First-principles data

Task: estimate the r2SCAN result for Ba2CdB6O12 (#148).
Answer: formation enthalpy -2.70 eV/atom

Q: What does r2SCAN give for α-quartz silica?
A: The formation enthalpy is -3.02 eV/atom.
When it is measured, the formation enthalpy is -910 kJ/mol, or -3.14 eV/atom (α quartz, 298 K).

Q: What does r2SCAN give for Bi7Te4S3 (R3m)?
A: The formation enthalpy is -0.24 eV/atom.

Q: What does r2SCAN give for La3Si2 (#127)?
A: The formation enthalpy is -0.70 eV/atom.

Task: estimate the r2SCAN+U result for Rb7V2Cl4F7 (#139).
Answer: formation enthalpy -2.67 eV/atom

Task: estimate the PBE result for LuCu3S3 (#12).
Answer: formation enthalpy -0.79 eV/atom

Task: estimate the r2SCAN+U result for Sr2SnMoO6 (#14).
Answer: formation enthalpy -2.58 eV/atom

Task: estimate the r2SCAN+D4 result for MoO(OH)3 (#1).
Answer: formation enthalpy -1.39 eV/atom

Q: What does PBE give for Gd2Mg8Bi7 (#166)?
A: The formation enthalpy is -0.38 eV/atom.

Q: What does r2SCAN give for Am2Mo3Si4 (#14)?
A: The formation enthalpy is -0.50 eV/atom.

Task: estimate the r2SCAN+D3 result for Os3C4O4I8 (#12).
Answer: formation enthalpy -0.36 eV/atom

Q: What does r2SCAN+rVV10 give for KTlS (#11)?
A: The formation enthalpy is -0.88 eV/atom.